DFT results

Within PBEsol+SOC, orthorhombic LaNpAu$_{4}$Ge$_{4}$ in Cmmm (remark: doubtful: the cell and its end members may not have kept one structure) is found to have a formation energy referenced to the I4/mmm phases of NpAu$_{2}$Ge$_{2}$ and LaAu$_{2}$Ge$_{2}$ of 65.23 meV per atom.

Within MACE-MPA-0+D3(BJ) (machine-learned potential), B substituting for Si in Zn2SiO5 in Imm2 (1 in 4) is found to have a substitutional energy of 2.53 eV.

Within BEEF-vdW, the (110) facet of tetragonal Y$_{3}$Ru$_{2}$Zn in P4/mmm (film 4.8 angstroms in thickness) is found to have a work function of 3.31 eV.

Within r2SCAN+rVV10, a neutral missing N atom (site 1 of 5) in monoclinic In$_{3}$Al$_{3}$N$_{5}$P in Cm (supercell size: 36 atoms) (remark: doubtful: the moment doesn't fit the electron count, so bands are partly filled on this k-mesh) is found to have a net μ$_{spin}$ per cell of 0.563 μ_B and a max. atomic spin moment m$_{s}$ of 0.049 μ_B.

Within r2SCAN+D3(BJ), Ba incorporated on the Rb sublattice in cubic Cs$_{2}$RbAlCl$_{6}$ in Fm-3m (on 1 of 4 sublattice sites) is found to have a substitutional energy of 1.19 eV.

trigonal La$_{3}$Co$_{2}$In$_{4}$ in P3 was studied in r2SCAN+SOC, where its N(E) within ~0.4 eV of E$_{F}$ equals 0.803 states/eV per atom.

Sc3Ni3Li2ZnAl3 in Imm2 was studied in r2SCAN+rVV10, where its calculated electronic band gap equals 0.00 eV.

Within DSH, a neutral Pd vacancy in PbPdF4 in I4/mcm (24-atom cell) is found to have a calculated widest DOS gap near the Fermi level E$_{F}$ of 4.153 eV and a calculated gap between the highest occupied and lowest unoccupied levels of 4.153 eV.

Within DFT (PBEsol), Cd4ZnS4Te in C2 is found to have a volume per atom of 25.2 Å³ per atom.

The (101) facet of tetragonal Co$_{5}$GeSi$_{4}$ in P4/m (film 9.7 angstroms in thickness) was studied in DFT-LDA, where its work function equals 4.77 eV.

Within r2SCAN meta-GGA, a neutral S-on-Zr antisite in Hf2Zr2NbS10 in P-3m1 (45-atom cell) is found to have a N(E) within ~0.4 eV of E$_{F}$ of 0.199 states/eV per atom.

Within r2SCAN meta-GGA, Sc2RhGa3 in P63/mmc is found to have a N(E) within ~0.4 eV of E$_{F}$ of 0.542 states/eV per atom.

The (010) facet of monoclinic YBiO$_{4}$ in C2/c (film 5.5 angstroms in thickness) was studied in r2SCAN meta-GGA, where its surface energy γ equals 1.40 J/m2.

Within DFT (PBEsol), monoclinic CaPdGa$_{2}$Si in C2 is found to have a N(E) within ~0.4 eV of E$_{F}$ of 0.311 states/eV per atom, an isotropic shear modulus μ (Hill approximation) of 37.49 GPa, a Young's modulus (Voigt–Reuss–Hill average) of 98.66 GPa, a VRH Poisson's ratio of 0.316, a longitudinal sound speed in the polycrystalline material of 4.883 km/s and a polycrystalline transverse sound velocity of 2.532 km/s.

orthorhombic Sc$_{6}$Cd$_{5}$Si in Cmmm was studied in DFT (PBEsol), where its heat of formation equals -0.39 eV/atom.

Within DFT (PBEsol), the (110) surface of Nb4RhPt3 in P4/mmm (9.9 Å film) is found to have a surface energy γ of 2.70 J/m2.